Calculated properties

* α-Ga2O3 (R-3c) with Ta on 6.25% of the Ga sites (2.6×10²¹ cm⁻³), periodic array of neutral dopants, at the undoped r2SCAN lattice, no spin-orbit coupling: DFT (r2SCAN) (remark: not checked against measurements; dopant states pin the Fermi level, so the carrier count is an estimate) Fermi level above the conduction band edge 0.926 eV
* As-doped Si₃Ge (P-4m2, 1.04% of Si sites substituted, 3.8×10²⁰ cm⁻³), ordered alloy, periodic array of neutral dopants, site beside 2 Si and 2 Ge, at the undoped r2SCAN lattice, site symmetry mm2, no spin-orbit coupling: HSE06 on r2SCAN geometries (remark: not checked against measurements; another form is close in energy, and other methods may prefer it) Fermi level above the conduction band edge (undoped host with as many electrons in rigid bands) 0.297 eV, density of states at the Fermi level (undoped host with as many electrons in rigid bands) 3e+21 per eV per cm³
* anatase TiO₂:H (I41/amd) with H_O on 1.56% of O sites, 9.1×10²⁰ cm⁻³, periodic array of neutral dopants, at the undoped r2SCAN lattice, no spin-orbit coupling: LAK on r2SCAN geometries (remark: not checked against measurements) Fermi level above the conduction band edge 0.293 eV
* monoclinic β polymorph of Ga₂O₃ (C2/m) with O-site I doping (site fraction 5.56%, dopant density 3.2×10²¹/cm³), periodic array of neutral dopants, site beside 3 Ga (1 of them tetrahedral), at the undoped r2SCAN lattice, no spin-orbit coupling: DFT (r2SCAN) (remark: not checked against measurements) Fermi level above the conduction band edge (undoped host with as many electrons in rigid bands) 1.895 eV, density of states at the Fermi level (undoped host with as many electrons in rigid bands) 3.6e+21 per eV per cm³
* antimony-doped GeO₂ in the rutile (P42/mnm) structure (Sb on 2.08% of Ge sites, 7.5×10²⁰ Sb atoms per cm³), periodic array of neutral dopants, at the undoped r2SCAN lattice, no spin-orbit coupling: TASK on r2SCAN geometries (remark: not checked against measurements) Fermi level above the conduction band edge 0.799 eV
* CdTe (F-43m) with Cl replacing 1.56% of the Te atoms (2.3×10²⁰ cm⁻³), periodic array of neutral dopants, at the undoped r2SCAN+rVV10 lattice, no spin-orbit coupling: TASK on r2SCAN geometries (remark: not checked against measurements) Fermi level above the conduction band edge (undoped host with as many electrons in jellium) 0.665 eV
* wurtzite CdS (P63mc) with In on 2.78% of the Cd sites (5.5×10²⁰ cm⁻³), periodic array of neutral dopants, at the undoped r2SCAN+rVV10 lattice, no spin-orbit coupling: LAK on r2SCAN geometries (remark: not checked against measurements) Fermi level above the conduction band edge (undoped host with as many electrons in jellium) 0.887 eV
* V-doped ZnO (P63mc, 6.25% of Zn sites substituted, 2.6×10²¹ cm⁻³), periodic array of neutral dopants, at the undoped r2SCAN lattice, no spin-orbit coupling: TASK on r2SCAN geometries (remark: not checked against measurements; the band is ill-defined, so it's taken as rigid; the Fermi level is uncertain; dopant states pin the Fermi level, so the carrier count is an estimate) Fermi level above the conduction band edge 1.474 eV